crystal	case	functional	remark	result
wet-etch step in which aqueous H$_{2}$O$_{2}$ breaks the Al-O bond of the Al$_{2}$O$_{3}$ cluster model AlF$_{2}$(H$_{2}$O)-OAl(OH)$_{2}$(H$_{2}$O) while keeping its own O-O bond	1 M etchant, 3 more waters treated explicitly, bond from the metal to the incoming group forms first	LC-ωPBE-D3(BJ)/SMD//B3LYP-D4	this method missed its lab check; the change with temperature is unreliable; the metal has fewer neighbors than in many solids, so may react far more easily than its film; the metal may hold too few waters; ωB97M-V's barriers on metals are below measured ones; forms with a further bridge, which can be much lower, were left out	log10 of the Eyring rate per bond in s⁻¹ (80 °C, 1 mol/L of etchant) 3.3
aqueous cleavage of the Ti-N bond of Ti(OOH)(OH)2-NHTi(OH)3 (a cluster model of titanium nitride in peroxide) by acid hydrolysis with H3O⁺	extra explicit H2O: 3, etchant: 1 mol/L, reaction type: hydrolysis	LC-ωPBE-D3(BJ)/SMD//B3LYP-D4	this method missed its lab check; the change with temperature is unreliable; the metal has fewer neighbors than in many solids, so may react far more easily than its film; the metal may hold too few waters; ωB97M-V's barriers on metals are below measured ones; forms with a further bridge, which can be much lower, were left out	log10 of the Eyring rate per bond in s⁻¹ (80 °C, 1 mol/L of etchant) 8.1; log10 of the Eyring rate per bond in s⁻¹ (160 °C, 1 mol/L of etchant) 9.1
the aqueous cleavage of the Al-N bond of Al(OH)F(H2O)-NHAl(OH)2(H2O) (a cluster model of AlN) by HCl	3 further explicit waters, etchant at 1 mol/L, its parts already together, a path on which the metal first binds the new group	r2SCAN-D4/SMD//B3LYP-D4	this method missed its lab check; the change with temperature is unreliable; the metal has fewer neighbors than in many solids, so may react far more easily than its film; the metal may hold too few waters; ωB97M-V's barriers on metals are below measured ones; forms with a further bridge, which can be much lower, were left out	log10 of the Eyring rate per bond in s⁻¹ (80 °C, 1 mol/L of preassociated etchant) 0.4
aqueous etching of the B–O linkage of the cluster BF$_{2}$-OSi(OH)$_{3}$, modelling borosilicate glass, by OH⁻ and N(CH$_{3}$)$_{4}$⁺	3 additional explicit water molecules, 1 M preassociated etchant, associative pathway	ωB97M-V/C-PCM//B3LYP-D4	this method missed its lab check; the change with temperature is unreliable	log10 of the Eyring rate per bond in s⁻¹ (80 °C, 1 mol/L of preassociated etchant) -5.7
oxidation of the Ge-Ge bond in the GeH(GeH$_{3}$)(SiH$_{3}$)-GeH$_{3}$ cluster (a model for SiGe) by CH3C(O)OOH in aqueous medium	etchant conc. 1 M, single-step oxidation, 3 added explicit H₂O	r2SCAN-D4/SMD//B3LYP-D4	this method missed its lab check; B3LYP-D4 and ωB97M-V disagree, so the saddle may be misplaced; ωB97M-V's barriers for Ge and SiGe are far above those from measured etch rates	log10 of the Eyring rate per bond in s⁻¹ (25 °C, 1 mol/L of etchant) -3.3
breaking of the Cd-Se bond in a cluster model of CdSe, Cd(OH)(H$_{2}$O)$_{2}$-SeH, on reaction with HBr in the aqueous phase	microsolvated by 3 additional H2O, c(preassociated etchant) = 1 mol/L, entering ligand first adds to the metal center	PBE0-D3(BJ)/SMD//B3LYP-D4	this method missed its lab check; the change with temperature is unreliable; the metal has fewer neighbors than in many solids, so may react far more easily than its film; the metal may hold too few waters; ωB97M-V's barriers on metals are below measured ones	log10 of the Eyring rate per bond in s⁻¹ (80 °C, 1 mol/L of preassociated etchant) 4.0
water attack that cleaves the Ge–N bond of the oxidized germanium nitride surface model GeF$_{3}$-NHGe(OH)$_{3}$ in an aqueous medium	associative pathway in pure water, 3 extra explicit H2O	ωB97M-V/C-PCM//B3LYP-D4	this method missed its lab check; the change with temperature is unreliable	log10 of the Eyring rate per bond in s⁻¹ (80 °C, in pure water) 8.3; log10 of the Eyring rate per bond in s⁻¹ (160 °C, in pure water) 7.6
Si–N scission of a water-solvated silicon nitride cluster (Si(NHSiH$_{3}$)(NH$_{2}$)$_{2}$-NH$_{2}$) by H$_{3}$PO$_{4}$ in combination with the H$_{3}$O⁺ cation	3 additional explicit water molecules, 1 M preassociated etchant, associative pathway	ωB97M-V/C-PCM//B3LYP-D4	this method missed its lab check; the change with temperature is unreliable; ωB97M-V's Si-N barriers are far below those from measured etch rates	log10 of the Eyring rate per bond in s⁻¹ (80 °C, 1 mol/L of preassociated etchant) 8.6; log10 of the Eyring rate per bond in s⁻¹ (160 °C, 1 mol/L of preassociated etchant) 9.6
the aqueous oxidation of the Ge-H bond of GeH3-H by ClO⁻	3 further explicit waters, etchant at 1 mol/L, one-step oxidation	r2SCAN-D4/SMD//B3LYP-D4	this method missed its lab check; the change with temperature is unreliable; B3LYP-D4 and ωB97M-V disagree, so the saddle may be misplaced; only the oxidant's O transfer was searched, and its Cl transfer may be much faster; ωB97M-V's barriers for Ge and SiGe are far above those from measured etch rates	log10 of the Eyring rate per bond in s⁻¹ (80 °C, 1 mol/L of etchant) -0.3
aqueous cleavage of the Ge-Si bond of Ge(OH)-Si at a corner of a ten-atom cage cut from silicon and capped with H, as on a (111) face, with Si elsewhere (a cluster model of SiGe) by F⁻	3 extra explicit H2O, [etchant] = 1 M, direct route, no adduct	LC-ωPBE-D3(BJ)/SMD//B3LYP-D4	this method missed its lab check; the change with temperature is unreliable; ωB97M-V's barriers for Ge and SiGe are far above those from measured etch rates	log10 of the Eyring rate per bond in s⁻¹ (80 °C, 1 mol/L of etchant) -13.5
breaking of the Sc-O bond in a cluster model of Sc$_{2}$O$_{3}$, Sc(OH)$_{2}$(H$_{2}$O)-OSc(OH)$_{2}$(H$_{2}$O), on reaction with HCl in the aqueous phase	microsolvated by 3 additional H2O, c(preassociated etchant) = 1 mol/L, entering ligand first adds to the metal center	ωB97M-V/C-PCM//B3LYP-D4	this method missed its lab check; the change with temperature is unreliable; the metal has fewer neighbors than in many solids, so may react far more easily than its film; the metal may hold too few waters; ωB97M-V's barriers on metals are below measured ones; forms with a further bridge, which can be much lower, were left out	log10 of the Eyring rate per bond in s⁻¹ (80 °C, 1 mol/L of preassociated etchant) 5.5
the aqueous cleavage of the Al-N bond of Al(OH)F(H2O)-NHAl(OH)2(H2O) (a cluster model of AlN) by HF	3 further explicit waters, etchant at 1 mol/L, a path on which the metal first binds the new group	r2SCAN-D4/SMD//B3LYP-D4	this method missed its lab check; the change with temperature is unreliable; the metal has fewer neighbors than in many solids, so may react far more easily than its film; the metal may hold too few waters; ωB97M-V's barriers on metals are below measured ones; forms with a further bridge, which can be much lower, were left out	log10 of the Eyring rate per bond in s⁻¹ (80 °C, 1 mol/L of etchant) 5.4
H$_{3}$PO$_{4}$-aided attack of water that breaks the Ge–Ge bond of the Ge cluster model GeH(GeH$_{3}$)$_{2}$-GeH$_{3}$ in the aqueous phase	3 extra explicit H2O, [etchant] = 1 M, direct route, no adduct	r2SCAN-D4/SMD//B3LYP-D4	this method missed its lab check; the change with temperature is unreliable; rough, as its top isn't a saddle; ωB97M-V's barriers for Ge and SiGe are far above those from measured etch rates	log10 of the Eyring rate per bond in s⁻¹ (80 °C, 1 mol/L of etchant) -16.1; log10 of the Eyring rate per bond in s⁻¹ (160 °C, 1 mol/L of etchant) -12.4
breaking of the Al-O bond by HBr(aq) in aluminum silicate modeled as the cluster Al(OH)$_{2}$(H$_{2}$O)-OSi(OH)$_{3}$	microsolvated by 3 additional H2O, c(preassociated etchant) = 1 mol/L, entering ligand first adds to the metal center	LC-ωPBE-D3(BJ)/SMD//B3LYP-D4	this method missed its lab check; the change with temperature is unreliable; the metal has fewer neighbors than in many solids, so may react far more easily than its film; the metal may hold too few waters; ωB97M-V's barriers on metals are below measured ones; forms with a further bridge, which can be much lower, were left out	log10 of the Eyring rate per bond in s⁻¹ (80 °C, 1 mol/L of preassociated etchant) 3.4
breaking of the silicon–silicon bond in SiF$_{3}$-SiF$_{3}$ (a molecular model of silicon) by the OH⁻ ion in water	associative attack at 1 molar etchant, with 3 more water molecules included explicitly	PBE0-D3(BJ)/SMD//B3LYP-D4	this method missed its lab check; the change with temperature is unreliable	log10 of the Eyring rate per bond in s⁻¹ (80 °C, 1 mol/L of etchant) 4.4
the aqueous cleavage of the Si-P bond of SiH2(OH)-PH2 (a cluster model of phosphorus-doped silicon) by water (helped by NH3)	3 further explicit waters, etchant at 1 mol/L, associative path	PBE0-D3(BJ)/SMD//B3LYP-D4	this method missed its lab check; the change with temperature is unreliable	log10 of the Eyring rate per bond in s⁻¹ (80 °C, 1 mol/L of etchant) 4.8